Calculated properties

rock-salt MgO supercell with 2 of its 16 Mg atoms replaced by Be, one quasi-random cell, (111) film clamped to the lattice of VN, space group P1, pseudocubic axes a ≤ b ≤ c, single domain at 0 K and fixed strain
functional: DFT (LDA)
remark: the same calculation in r2SCAN+rVV10 missed its lab check; r2SCAN+rVV10 misses the rise in permittivity seen in real (Be,Mg)O films
lowest principal static permittivity: 9.02
middle principal static permittivity: 10.3
highest principal static permittivity: 10.7

Rh(cyclo[CH2CH2CHCHCH2CHCHCH]) adspecies on the (211) surface of rhodium
functional: r2SCAN+rVV10//rev-vdW-DF2
remark: the same calculation in rev-vdW-DF2 missed its lab check; the slab's lower magnetic state isn't used
formation energy (against Rh(s), CH4(g) and H2(g)): 6.62 eV